## amorphous In-Ga-Zn oxide (In:Ga:Zn = 3:1:1), In atom (bonded to 6 O; 3.94 Å from the defect) at interstitial H (charge -1; as a hydroxyl; nearest metals Ga at 2.4 Å, Ga at 2.4 Å, In at 3.0 Å, In at 3.0 Å and Zn at 3.3 Å)
r²SCAN results
remark: such values missed their lab check, which had only other elements; a learned potential made the glass; metals trap two of the electrons, and in HSE06 such forms are almost never as stable as charge +1; includes a lasting rearrangement of the glass
quadrupole coupling C_Q of ¹¹⁵In: 200 MHz
field-gradient asymmetry η: 0.85